Calculated properties

compound  symmetry  case  method  result  experiment
rhombohedral Al<sub>4</sub>HfZrC<sub>5</sub>  R3m  -1.5% equibiaxial strain in (0001)  r2SCAN  lattice parameter a 3.278 angstrom; cell parameter along the c axis 41.14 angstrom; volumetric mass density 5.697 g/cm^3; average distance from each atom to its closest neighbor 2.066 angstrom; minimum distance from Hf to its nearest neighbors 2.312 angstrom; d<sub>max</sub> from Hf to its first coordination shell 2.342 angstrom  -
monoclinic CuVTiO<sub>4</sub>  C2/m  -  PBE+U  lattice parameter a 10.48 angstrom; unit-cell parameter b 6.044 angstrom; cell parameter along the c axis 5.989 angstrom; ∠(a, c) of the conventional cell 124.6 deg  -
CdSO4  #216  under 1.5 GPa pressure  r2SCAN  lattice parameter a 8.244 angstrom; volumetric mass density 2.471 g/cm^3; average distance from each atom to its closest neighbor 1.567 angstrom  CdSO4 (Pmn21) at ambient pressure: density = 4.69 g/cm³ (293 K)
orthorhombic aluminum orthotantalate (AlTaO<sub>4</sub>)  Cmmm  -  PBE  lattice parameter a 6.440 angstrom; unit-cell parameter b 6.589 angstrom; cell parameter along the c axis 3.004 angstrom; volumetric mass density 7.084 g/cm^3; average distance from each atom to its closest neighbor 1.961 angstrom; minimum distance from Al to its nearest neighbors 1.943 angstrom  AlTaO4 (alumotantite, Pbcn): density = 7.47 g/cm³
AuCu3-type lanthanum tristannide  -  -  PBE  lattice parameter a 4.815 angstrom; volumetric mass density 7.366 g/cm^3; average distance from each atom to its closest neighbor 3.404 angstrom  a = 4.77 Å (L1_2)
rhombohedral perovskite potassium metaniobate  -  under 4 GPa  PBEsol  lattice parameter a 5.609 angstrom; cell parameter along the c axis 6.880 angstrom; volumetric mass density 4.784 g/cm^3; average distance from each atom to its closest neighbor 2.075 angstrom; minimum distance from Nb to its nearest neighbors 1.908 angstrom; d<sub>max</sub> from Nb to its first coordination shell 2.067 angstrom  KNbO3 (orthorhombic, Amm2) at ambient pressure: density = 4.617 g/cm³
rhombohedral WMoB<sub>4</sub>  R-3m  +1.5% equibiaxial strain in (10-10)  PBEsol  lattice parameter a 2.993 angstrom; cell parameter along the c axis 42.34 angstrom; volumetric mass density 9.690 g/cm^3; average distance from each atom to its closest neighbor 1.934 angstrom; minimum distance from W to its nearest neighbors 2.228 angstrom; d<sub>max</sub> from W to its first coordination shell 2.406 angstrom  -
SrMnCr4O8  Imm2, no. 44  -  PBE+U  lattice parameter a 8.244 angstrom; unit-cell parameter b 11.95 angstrom; cell parameter along the c axis 3.812 angstrom  -
tetragonal Cu<sub>4</sub>O<sub>3</sub>  I4<sub>1</sub>/amd  -  LDA  lattice parameter a 5.731 angstrom; cell parameter along the c axis 9.710 angstrom; volumetric mass density 6.294 g/cm^3; average distance from each atom to its closest neighbor 1.839 angstrom; minimum distance from O to its nearest neighbors 1.809 angstrom; d<sub>max</sub> from O to its first coordination shell 1.950 angstrom  a = 5.84, c = 9.93 Å (paramelaconite, tetragonal), density = 6.04 g/cm³ (paramelaconite, tetragonal)
monoclinic SrCoC<sub>2</sub>O<sub>6</sub>  C2/m  -  PBE+U  lattice parameter a 8.672 angstrom; unit-cell parameter b 4.983 angstrom; cell parameter along the c axis 6.243 angstrom; ∠(a, c) of the conventional cell 116.8 deg  -
tetragonal potassium acid fluoride (KHF<sub>2</sub>)  I4/mcm  -2.4% equibiaxial strain in (110)  LDA  lattice parameter a 5.447 angstrom; cell parameter along the c axis 6.350 angstrom; volumetric mass density 2.756 g/cm^3; average distance from each atom to its closest neighbor 1.506 angstrom; minimum distance from K to its nearest neighbors 2.598 angstrom; d<sub>max</sub> from K to its first coordination shell 2.635 angstrom  unstrained KHF2 (tetragonal, I4/mcm): a = 5.681, c = 6.824 Å, density = 2.37 g/cm³ (298 K)
orthorhombic selenious anhydride (SeO<sub>2</sub>)  Pmc2<sub>1</sub>  -1% equibiaxial strain in (001)  PBE+D3(BJ)  lattice parameter a 5.102 angstrom; unit-cell parameter b 4.505 angstrom; cell parameter along the c axis 7.626 angstrom; volumetric mass density 4.205 g/cm^3; average distance from each atom to its closest neighbor 1.705 angstrom; minimum distance from Se to its nearest neighbors 1.642 angstrom  unstrained SeO2 (downeyite, P42/mbc): density = 4.161 g/cm³ (X-ray)